When the (001) surface of BaMgAg (Pnma) (17.9 Å film) is calculated with HSE12s, the computed energy band gap is 0.00 eV.
We ran vdW-DF2 on the neutral point defect Cu_i in Mg3ZnO4 (Imm2) (32-atom cell, from the pure elements) (remark: doubtful: it includes the strain energy of another functional's geometry) and found that its energy of formation is 6.08 eV.
When a slab model of the (010) surface of Sc7Rh2Se2 (about 14 Å thick (on the ordered crystal's own axes), with Ir for the outermost Rh) is calculated with PBEsol, the average DOS within approximately ±0.2 eV of the Fermi level is 0.948 states/eV per atom.
When the (11-20) surface of In3AlN3P (P3m1) (8.9 Å film) is calculated with HSE06, the conduction band minimum below the vacuum level is 4.24 eV.